Compound; Space group; Method; Atomic volume [Å3/atom]
GaNi₅Co; Cm, no. 8; r2SCAN; 11
ScLuSrO₄; Cmcm, no. 63; r2SCAN; 14